{"compound": "CH3NH2* ⟶ CH3NH* + H* dissociation on the mixed Ru/Si-terminated (110) facet of RuSi (CsCl type)", "method": "rev-vdW-DF2", "N-H distance in the transition state (breaking bond) [Å]": 1.54, "magnitude of the transition state's imaginary frequency (rigid slab) [cm-1]": 999, "net Bader charge on the adsorbate in the transition state [e]": -0.45, "zero-point correction to the forward barrier [eV]": -0.25}